triclinic AsTeS2 (space group P1) by DFT (PBEsol) (remark: doubtful) → average electron effective mass 0.27 m_0
monoclinic barium strontium magnesium oxide BaSrMg2O8 (space group C2), (1+1) SL by r2SCAN meta-GGA → average electron effective mass 1.53 m_0
monoclinic zinc cadmium tantalum nitride ZnCdTaN3 (space group Cm), (1+1) SL by DFT (PBEsol) → average electron effective mass 0.59 m_0
orthorhombic barium strontium titanium oxide BaSrTi2O6 (space group Pmm2), (2+2) SL by DFT (PBEsol) → average electron effective mass 0.62 m_0
tetragonal gallium vanadium oxide GaVO4 (space group I-4) by LDA+U → average electron effective mass 2.73 m_0
orthorhombic CuInSeS (space group Pmm2), (1+1) SL by HSE06 hybrid DFT → average electron effective mass 0.12 m_0
Na4SiGeO6 (space group Cm), 2 + 2 superlattice by SOGGA → average electron effective mass 0.45 m_0
chalcopyrite ZnSiAs2 (space group I-42d) by r2SCAN meta-GGA (remark: doubtful) → average electron effective mass 0.35 m_0
monoclinic CsHTe (space group P2_1/m) by r²SCAN+D3(BJ)-ATM → average electron effective mass 0.68 m_0
LaGaSe2 (space group Pmn21) by TPSS → average electron effective mass 0.77 m_0
triclinic potassium indium gallium sulfide K2InGaS4 (space group P1), (2+2) SL by DFT (PBEsol) (remark: doubtful: the cells may differ in a second way, such as a distortion that only some of them made, so their differences needn't come from the stated change) → average electron effective mass 0.39 m_0
Ba2La2Cu2Se3S3 (space group P-1), 2 + 2 superlattice by r2SCAN meta-GGA → average electron effective mass 0.59 m_0